Calculated properties

AgCrSeTe (R3m) by DFT-HSE06 → maximum site-projected spin moment 3.286 μ_B
Na5V2O6 (P-31m) by DFT-r2SCAN → maximum site-projected spin moment 1.320 μ_B